Calculated properties

crystal, space group, system, functional, energy in BEEF-vdW above the mixture of its competing phases [meV per atom]
PrNiSb2, P4/nmm, compare: mixture, BEEF-vdW against the same mixture relaxed again, -7